{"compound": "Mg4Rh2PtAu", "space_group": "R-3m", "system": "(10-10) surface, 3.8 Å film", "method": "r2SCAN", "surface energy [J/m2]": 1.64}
{"compound": "L12 Pt3Ag", "space_group": "Pm-3m", "system": "Ti substituting for Ag, 1 in 8", "method": "HSE06", "density of states within about 0.4 eV of the Fermi level [states/eV per atom]": 0.647}
{"compound": "In2ZnMg6", "space_group": "#189", "method": "PBEsol", "volume [Å³/atom]": 21.3}
{"compound": "Sr2AlGeAs", "space_group": "P21/m", "method": "r2SCAN", "calculated band gap [eV]": 0.35}
{"compound": "Sc3Te2Se2", "space_group": "#12", "method": "HSE06", "density of states within about 0.2 eV of the Fermi level [states/eV per atom]": 0.276}
{"compound": "tantalum tetrachloride", "space_group": "#12", "system": "neutral Ta self-interstitial (Ta(i)), supercell size: 40 atoms", "method": "HSE06+D3(BJ)", "remark": "doubtful: the run may have ended in a false, metastable or unconverged electronic or spin state", "calculated widest gap near the Fermi level [eV]": 0.952, "calculated gap between filled and empty levels [eV]": 0.952, "largest spin moment on one atom [μB]": 0.284}
{"compound": "GaFeCsF6", "space_group": "#149", "system": "(11-20) surface plane, t_film = 10.8 Å", "method": "HISS", "ionization potential [eV]": 7.07}
{"compound": "CdSbP", "space_group": "#5", "system": "(100) surface plane, t_film = 4.4 Å", "method": "HSE06", "ionization potential [eV]": 4.85}
{"compound": "Fe5Co3PtNi", "space_group": "P4mm", "method": "PET-OMat-S (machine-learned potential)", "shear modulus (Hill average) [GPa]": 68.69, "Young's modulus (Hill average) [GPa]": 182.4, "elastic constant C11 [GPa]": 232.5, "elastic constant C12 [GPa]": 136.5, "elastic constant C13 [GPa]": 158.1, "elastic constant C33 [GPa]": 219.3}
{"compound": "BiScSe", "space_group": "#129", "method": "r2SCAN", "lattice constant a [Å]": 4.205, "lattice constant c [Å]": 8.492, "density [g/cm³]": 7.362, "mean distance to the nearest neighbour [Å]": 2.775, "mean distance from Se to its 5 nearest neighbours [Å]": 2.959}
{"compound": "Y3Ni2AuIn3", "space_group": "P31m", "system": "Sc substituting for Y, 1 in 9", "method": "WC", "remark": "doubtful: it includes the strain energy of another functional's geometry", "substitution energy [eV]": 0.32}
{"compound": "CdSn2I6", "space_group": "C2/m", "system": "sheet, 2 layers", "method": "rVV10", "calculated band gap [eV]": 1.60}
{"compound": "Cs4SSe", "space_group": "#166", "system": "S-site Cl (Cl(S)), 1 in every 4 substituted", "method": "MS-B86bl", "remark": "doubtful: the moment doesn't fit the electron count, so bands are partly filled on this k-mesh", "net spin moment of the cell [μB]": 0.748, "largest spin moment on one atom [μB]": 0.005}
{"compound": "NiMgP", "space_group": "#129", "system": "(100) surface plane, t_film = 7.5 Å", "method": "r2SCAN+rVV10", "surface energy [J/m2]": 1.31}
{"compound": "GaAl3Sb4", "space_group": "Pmm2", "system": "neutral Al vacancy (site 1 of 2), 32-atom cell, from the pure elements", "method": "r2SCAN", "formation energy [eV]": 3.04}
{"compound": "AlMn5Ta4", "space_group": "#123", "system": "neutral vacancy on the Al sublattice (V(Al)), supercell size: 40 atoms", "method": "r2SCAN+rVV10", "density of states within about 0.4 eV of the Fermi level [states/eV per atom]": 0.478, "spin polarisation near the Fermi level [%]": -7.30, "largest spin moment on one atom [μB]": 2.872}
{"compound": "Nb2YO6", "space_group": "#12", "system": "(010) surface plane, t_film = 7.6 Å", "method": "r2SCAN", "work function [eV]": 3.28}
{"compound": "AgW7", "space_group": "#65", "system": "(010) surface plane, t_film = 6.6 Å", "method": "EAM (force field)", "surface energy [J/m2]": 2.29}
{"compound": "In4AuRh", "space_group": "#123", "system": "(101) surface plane, t_film = 3.7 Å", "method": "HSEsol", "density of states within about 0.2 eV of the Fermi level [states/eV per atom]": 0.525}
{"compound": "hafnium disilicide", "space_group": "#15", "system": "Hf-site In (In(Hf)), 1 in every 10 substituted", "method": "MS-PBEl", "remark": "doubtful: it includes the strain energy of another functional's geometry", "substitution energy [eV]": 4.86}
{"compound": "V10Ge7", "space_group": "#162", "method": "HSE06", "density of states within about 0.4 eV of the Fermi level [states/eV per atom]": 0.500}
{"compound": "TiZr2S6", "system": "neutral vacancy on the Zr sublattice (V(Zr)) in a sheet, supercell size: 27 atoms", "method": "LDA", "remark": "doubtful", "electron affinity [eV]": 5.72}
{"compound": "Ga4InPt3La2", "space_group": "#115", "system": "neutral Ga on the La site (Ga(La)), supercell size: 30 atoms", "method": "HSE06", "density of states within about 0.4 eV of the Fermi level [states/eV per atom]": 0.432}
{"compound": "Sr3Zn8Ga3", "space_group": "C2/m", "system": "neutral Zn vacancy (6-fold site), 28-atom cell", "method": "r2SCAN", "density of states within about 0.4 eV of the Fermi level [states/eV per atom]": 0.384}
{"compound": "Al2Cu2Co2TiHf", "space_group": "#115", "system": "neutral Al on the Cu site (Al(Cu)), supercell size: 32 atoms", "method": "r2SCAN", "remark": "doubtful: the result may have an error that comes from the set-up or the analysis", "mean outward shift of the defect site's first shell of neighbours [Å]": 0.007}
{"compound": "magnesium metagermanate ilmenite", "system": "Ge-site Au (Au(Ge)), 1 in every 14 substituted", "method": "TASK", "net spin moment of the cell [μB]": 1, "largest spin moment on one atom [μB]": 0.385}
{"compound": "In2ZnLaMg", "space_group": "#119", "system": "neutral vacancy on the In sublattice (V(In)), supercell size: 25 atoms", "method": "optB88-vdW", "density of states within about 0.4 eV of the Fermi level [states/eV per atom]": 0.510}
{"compound": "Ni5Ga2Sb", "space_group": "I4/mmm", "system": "(100) surface, 3.7 Å film", "method": "r2SCAN+rVV10", "remark": "doubtful: the average over energy may be far from the value at the Fermi level itself, and can even change the other way", "density of states within about 0.2 eV of the Fermi level [states/eV per atom]": 0.577}
{"compound": "In2IrBa", "space_group": "#63", "system": "(001) surface plane, t_film = 4.0 Å", "method": "HSE06", "density of states within about 0.2 eV of the Fermi level [states/eV per atom]": 0.712}
{"compound": "YbNiAl", "space_group": "P-62m", "system": "(10-10) surface, 5.7 Å film", "method": "HSE06", "work function [eV]": 2.89}
{"compound": "Bi2AuAgSr2", "space_group": "#115", "method": "r2SCAN+rVV10", "calculated band gap [eV]": 0.00}
{"compound": "ZrHfS2Te2", "system": "neutral vacancy on the Te sublattice (V(Te)) in a sheet, supercell size: 36 atoms, reference: pure elements", "method": "PET-OMat-S (machine-learned potential)", "formation energy [eV]": 1.77}